First-principles data

Boltzmann equation in r2SCAN predicts that KSrTiTaO6 in F-43m (temperature: 300, grain: 20) has a Tr(κL)/3 at 300 K from DFT (r2SCAN) and the Boltzmann transport equation of 3.02 W/(m·K), a smallest principal value of the lattice thermal conductivity tensor at 300 K from the Boltzmann transport equation with r²SCAN of 3.02 W/(m·K), a highest-to-lowest directional ratio of lattice thermal conductivity κl at 300 K obtained by solving the BTE with r2SCAN force constants of 1.00, a mean fractional phonon linewidth at T = 300 K from r²SCAN Boltzmann transport calculations of 6.47 %, a r2SCAN BTE coherent share of κ_lat at 300 K of 32.52 % and an average lattice thermal conductivity at 300 K for a grain size of 20 nm (r2SCAN) of 2.8 W/(m·K).

Boltzmann equation in PET-MAD, on a structure that the potential relaxed and DFT didn't gives K3NaMgC3N6 in R-3m (temperature: 300) a coherence fraction κC/κL at 300 K (MLIP, BTE) of 30.35 %, a MLIP-BTE ratio of four-phonon to total scattering for heat-conducting modes at T = 300 K of 19.0 %, a phonon mean free path at which the normalized cumulative κL reaches 0.5 (BTE with an MLFF, T = 300 K) of 5.7 nm, a lattice thermal conductivity along the a axis at 300 K from the Boltzmann transport equation with a machine learning interatomic potential of 1.66 W/(m·K), a lattice thermal conductivity κb at 300 K from BTE calculations with an ML potential of 1.66 W/(m·K) and a MLIP-based BTE lattice thermal conductivity along c at 300 K of 1.65 W/(m·K).

r2SCAN+rVV10 predicts that the (111) facet of ZnCN2 (zinc cyanamide) in P4_2/mmc has a surface energy σ of 0.62 J/m2.

r2SCAN meta-GGA predicts that AgZn2AlSe4 in P-42m has a density ρ of 5.10 g cm⁻³ and a cohesive energy of 3.20 eV atom⁻¹.

r2SCAN meta-GGA predicts that Ca2Y6SbSe7 in P6_3/mmc has a density ρ of 5.31 g cm⁻³, an energy relative to competing phases of 23 meV atom⁻¹, a cohesive energy of 5.06 eV atom⁻¹ and a total density of states (TDOS) at EF of 0.33 per eV per atom.

r2SCAN+rVV10 gives Li2InAlSi2 in I-42d a total magnetic moment per atom of 0.00 μB/atom.

r2SCAN meta-GGA predicts that Na2Ba3Zr(PO4)4 in P-3 has a density ρ of 3.88 g cm⁻³, an energy relative to competing phases of 12 meV atom⁻¹ and a cohesive energy of 5.76 eV atom⁻¹.

G0W0 from r2SCAN gives ilmenite-type ZnSnO3 in R-3 a theoretical direct–fundamental quasiparticle gap difference (G₀W₀, electron–hole interaction neglected) of 0.11 eV.

HSE06 hybrid DFT predicts that RaBeSiS4 in I-4 has a theoretical direct gap Eg^dir of 4.01 eV.

a model fitted to full electron-phonon transport (PBEsol, on bands fitted to HSE06's, with spin-orbit coupling) predicts that ZrS2 (zirconium disulfide) in P-3m1 has a maximum p-type power factor of 7 μW/(cm K²).

HSE06 with spin-orbit coupling where it matters, averaged at 300 K, over all directions predicts that TlSbSe2 in C2/c (carriers: both) has a ⟨mh*⟩ (HSE06) of 0.42 mₑ.

r2SCAN meta-GGA gives FeZnGa2 in P42/mnm a formation enthalpy of -0.04 eV atom⁻¹.

r2SCAN meta-GGA predicts that YCu2Zn in P6_3/mmc has an electrical resistivity at 300 K of 24.0 micro-ohm cm.

r2SCAN+rVV10 predicts that AgAuAs2Te2 in Cc has a modulus of rigidity (G) of 20 GPa and a modulus of elasticity of 49 GPa.

r2SCAN meta-GGA gives Hf3TaBe4Ge4 in P-6m2 a total magnetic moment per atom of 0.00 μB/atom.

r2SCAN meta-GGA gives Cs2Co3CuAs4 in C222 a max. atomic moment of 1.49 μB, a μ0M of 0.00 T, an abs(P(EF)) of 0.00 % and a magnetic energy difference ΔE = E_other − EFM (lowest-energy other order) of -28 meV per magnetic atom.